Calculated properties

We ran transition-state theory on HSE06-D3(BJ)//r²SCAN+rVV10 on the reaction C5H13O2Si* + H2O → C5H14O3Si + H* at a full inhibitor layer of trimethoxy(propyl)silane (bound by Si(nPr)(OMe)3 + H* → SiC5H13O2* + CH4O; 1.6 per nm²) on amorphous Ta₂O₅ surface bearing 4.7 OH groups per nm² (at a gas pressure of 10 Pa, in a 1.27 nm² simulation cell) (remark: r2SCAN+rVV10 missed its lab check on layers' densities and losses; one patch of a glass that a learned potential made; other bonds change too; the slab has a lower form; with estimated vibrations) and found that its log10 of the rate constant from the adsorbed state in s⁻¹ at 250 °C is -12.7.
We ran transition-state theory on HSE06-D3(BJ)//r²SCAN+rVV10 on the reaction MoCl5 → MoCl4* + Cl* at a full inhibitor layer of bis(dimethylamino)dimethylsilane (bound by SiMe2(NMe2)2 + H* → SiC4H12N* + C2H7N; 1.8 per nm²), less one molecule per cell, on amorphous Al₂O₃ surface bearing 7.2 OH groups per nm² (at a gas pressure of 10 Pa, in a 1.11 nm² simulation cell) (remark: not checked against measurements; its electronic state is in doubt; one patch of a glass that a learned potential made; the slab has a lower form; with estimated vibrations) and found that its log10 of the rate constant from the adsorbed state in s⁻¹ at 400 °C is 5.0.
When the reaction O-[C3H9Si]* + ZrCl4 → O-ZrCl3* + [C3H9Si]Cl at a full inhibitor layer of (dimethylamino)trimethylsilane (bound by SiMe3(NMe2) + H* → SiC3H9* + C2H7N; 2.8 per nm²), less one molecule per cell, on amorphous SiO₂ surface bearing 4.1 OH groups per nm² (at a gas pressure of 10 Pa, in a 1.45 nm² simulation cell) is calculated with transition-state theory on optB88-vdW//r²SCAN+rVV10 (remark: not checked against measurements; one patch of a glass that a learned potential made; the slab has a lower form; with estimated vibrations), the log10 of the rate constant from the adsorbed state in s⁻¹ at 250 °C is -3.4.
We ran transition-state theory on rev-vdW-DF2//r²SCAN+rVV10 on the reaction [C2H3O2]* + HfCp(NMe2)3 → NMe2* + [C2H3O2]Hf(C5H5)(NMe2)2* (HfCp(NMe2)3 = (cyclopentadienyl)tris(dimethylamido)hafnium) at a full inhibitor layer of acetic acid (bound by AcOH + OH* → C2H3O2* + H2O; 6.7 per nm²), less one molecule per cell, on amorphous HfO₂ surface bearing 6.7 OH groups per nm² (at a gas pressure of 10 Pa, in a 1.19 nm² simulation cell) (remark: not checked against measurements; one patch of a glass that a learned potential made; with estimated vibrations) and found that its log10 of the rate constant from the adsorbed state in s⁻¹ at 250 °C is -17.8.
We ran transition-state theory on rev-vdW-DF2//r²SCAN+rVV10 on the reaction HfCp(NMe2)3 → Hf(NMe2)3* + C5H5* (HfCp(NMe2)3 = (cyclopentadienyl)tris(dimethylamido)hafnium) on bare Co(0001) (0.84 nm² cell, gas at 10 Pa) (remark: this method missed its lab check on sticking probabilities; crowded by its periodic images; from a constrained structure, not a true saddle; with estimated vibrations) and found that its log10 of the rate constant from the adsorbed state in s⁻¹ at 250 °C is 12.3.
When the reaction HfCp(NMe2)3 → Hf(C5H5)(NMe2)2* + NMe2* (HfCp(NMe2)3 = (cyclopentadienyl)tris(dimethylamido)hafnium) at a full inhibitor layer of acetic acid (bound by AcOH → C2H3O2* + ½ H2; 7.4 per nm²) on clean W(110) surface (at a gas pressure of 10 Pa, in a 1.48 nm² simulation cell) is calculated with transition-state theory on optB88-vdW//r²SCAN+rVV10 (remark: not checked against measurements; from a constrained structure, not a true saddle; the inhibitors move aside, over an unknown barrier; with estimated vibrations), the log10 of the rate constant from the adsorbed state in s⁻¹ at 250 °C is -67.8.
When the reaction O-H* + HfCp2Me2 → O-Hf(C5H5)Me2* + CpH (HfCp2Me2 = bis(cyclopentadienyl)dimethylhafnium) on m-ZrO₂(1̄11) hydroxylated with 4.5 bridging OH nm⁻² (at a gas pressure of 10 Pa, in a 1.33 nm² simulation cell) is calculated with transition-state theory on ωB97M-V//r²SCAN+rVV10 (remark: r2SCAN+rVV10 missed its lab check on sticking probabilities; a lower path may exist; includes a rearrangement of the surface; with estimated vibrations), the log10 of the rate constant from the adsorbed state in s⁻¹ at 250 °C is 3.5.
When the reaction triazole → C2H3N3* (with its ring open; triazole = 1,2,4-triazole) on clean Cu(111) surface (at a gas pressure of 10 Pa, in a 0.88 nm² simulation cell) is calculated with transition-state theory on optB88-vdW//r²SCAN+rVV10 (remark: r2SCAN+rVV10 missed its lab check on sticking probabilities; with estimated vibrations), the log10 of the rate constant from the adsorbed state in s⁻¹ at 250 °C is -3.1.
When the reaction [C4H8O]* + Ru(chd)(CO)3 → [C4H8O]Ru(chd)(CO)2* + CO (Ru(chd)(CO)3 = tricarbonyl(1,3-cyclohexadiene)ruthenium) at a full inhibitor layer of butanal (bound by butanal → C4H8O*; 0.9 per nm²) on amorphous Si₃N₄ film surface with NH₂ and NH site densities of 4.3 and 4.3 nm⁻², respectively (at a gas pressure of 10 Pa, in a 1.16 nm² simulation cell) is calculated with transition-state theory on rev-vdW-DF2//r²SCAN+rVV10 (remark: not checked against measurements; a structure isn't fully relaxed; from a constrained structure, not a true saddle; its edge-sharing tetrahedra may be unusually reactive; one patch of a glass that a learned potential made; the slab has a lower form; with estimated vibrations), the log10 of the rate constant from the adsorbed state in s⁻¹ at 250 °C is -25.0.
We ran transition-state theory on rev-vdW-DF2//r²SCAN+rVV10 on the reaction MoOCl4 → MoCl4* + O* at a full inhibitor layer of acetylacetone (enol) (bound by Hacac → C5H7O2* + ½ H2; 3.3 per nm²) on clean Mo(110) surface (at a gas pressure of 10 Pa, in a 1.54 nm² simulation cell) (remark: not checked against measurements; each molecule is taken to wait as the bound ion; from a constrained structure, not a true saddle; the adsorbed precursor is ionized, so this holds only at about one per cell; the inhibitors move aside, over an unknown barrier; with estimated vibrations) and found that its log10 of the rate constant from the adsorbed state in s⁻¹ at 400 °C is 1.4.
We ran transition-state theory on ωB97M-V//r²SCAN+rVV10 on the reaction HfCl4 → HfCl3* + Cl* (opening one of the surface's Si-Si bonds) on Si(100)-2×1:Cl, with a single Cl on every dimer atom (at a gas pressure of 10 Pa, in a 1.18 nm² simulation cell) (remark: r2SCAN+rVV10 missed its lab check on sticking probabilities; a higher saddle may lie on the way; a lower path may exist; the saddle covers only part of the step; with estimated vibrations) and found that its log10 of the rate constant from the adsorbed state in s⁻¹ at 250 °C is -9.5.
We ran transition-state theory on optB88-vdW//r²SCAN+rVV10 on the reaction Ru(chd)(CO)3 → Ru(chd)(CO)2* + CO* (Ru(chd)(CO)3 = tricarbonyl(1,3-cyclohexadiene)ruthenium) at a full inhibitor layer of acetic acid (bound by AcOH → C2H3O2* + ½ H2; 7.6 per nm²), less one molecule per cell, on clean Ru(0001) surface (at a gas pressure of 10 Pa, in a 1.57 nm² simulation cell) (remark: not checked against measurements; from a constrained structure, not a true saddle; the inhibitors move aside, over an unknown barrier; with estimated vibrations) and found that its log10 of the rate constant from the adsorbed state in s⁻¹ at 250 °C is -19.9.
When the reaction Ru(dmbd)(CO)3 → Ru(CO)3* + dmbd* (Ru(dmbd)(CO)3 = tricarbonyl(2,3-dimethylbutadiene)ruthenium) at a full inhibitor layer of butylphosphonic acid (bound by BuPO3H2 → PC4H10O3* + ½ H2; 5.6 per nm²) on pristine TiN(100) (at a gas pressure of 10 Pa, in a 1.78 nm² simulation cell) is calculated with transition-state theory on optB88-vdW//r²SCAN+rVV10 (remark: not checked against measurements; a structure isn't fully relaxed; a surface atom is drawn up, over an unknown barrier; from a constrained structure, not a true saddle; its electronic state is in doubt; the inhibitors move aside, over an unknown barrier; with estimated vibrations), the log10 of the rate constant from the adsorbed state in s⁻¹ at 250 °C is -81.0.
We ran transition-state theory on optB88-vdW//r²SCAN+rVV10 on the reaction HfCp2Me2 → Hf(C5H5)2Me* + Me* (HfCp2Me2 = bis(cyclopentadienyl)dimethylhafnium) on clean Pt(111) surface (at a gas pressure of 10 Pa, in a 1.07 nm² simulation cell) (remark: r2SCAN+rVV10 missed its lab check on sticking probabilities; a lower path may exist; a lower, reacted state exists; its electronic state is in doubt; with estimated vibrations) and found that its log10 of the rate constant from the adsorbed state in s⁻¹ at 250 °C is 10.7.
We ran transition-state theory on optB88-vdW//r²SCAN+rVV10 on the reaction N-H* + Mo(cht)(CO)3 → N-Mo(CO)3(cht·H)* (Mo(cht)(CO)3 = tricarbonyl(cycloheptatriene)molybdenum) on AlN(0001) with three NH₂ and one NH₃ per four surface Al atoms (at a gas pressure of 10 Pa, in a 1.00 nm² simulation cell) (remark: r2SCAN+rVV10 missed its lab check on sticking probabilities; the polar slab has an unscreened field; with estimated vibrations) and found that its log10 of the rate constant from the adsorbed state in s⁻¹ at 250 °C is -11.4.
When the reaction [C5H4N]* + Ru(tmm)(CO)3 → [C5H4N]Ru(tmm)(CO)2* + CO (Ru(tmm)(CO)3 = tricarbonyl(trimethylenemethane)ruthenium) at a full inhibitor layer of pyridine (bound by pyridine → C5H4N* + H*; 3.8 per nm²) on bare C54-TiSi2(001) (1.57 nm² cell, gas at 10 Pa) is calculated with transition-state theory on optB88-vdW//r²SCAN+rVV10 (remark: not checked against measurements; from a constrained structure, not a true saddle; the slab has a lower form; with estimated vibrations), the log10 of the rate constant from the adsorbed state in s⁻¹ at 250 °C is -29.1.
When the reaction [C6H5N]H* + Hf(NMe2)4 → [C6H5N]Hf(NMe2)3* + HNMe2 (Hf(NMe2)4 = tetrakis(dimethylamido)hafnium) at a full inhibitor layer of aniline (bound by aniline + OH* → C6H6N* + H2O; 3.6 per nm²) on OH-terminated wz-CoO(0001), 5.7 bridge-bonded OH per nm², a model for cobalt's native oxide (at a gas pressure of 10 Pa, in a 1.40 nm² simulation cell) is calculated with transition-state theory on rev-vdW-DF2//r²SCAN+rVV10 (remark: not checked against measurements; this method nearly closes the oxide's gap; with estimated vibrations), the log10 of the rate constant from the adsorbed state in s⁻¹ at 250 °C is -15.7.